{"compound": "Cd2AgLi3Ge2Se6Te2", "space_group": "P1", "method": "mBEEF", "remark": "doubtful: it includes the strain energy of another functional's geometry", "mixing energy relative to Li2CdGeSe3Te and Ag2CdGeSe3Te in the Cm structure [meV per atom]": -0.471}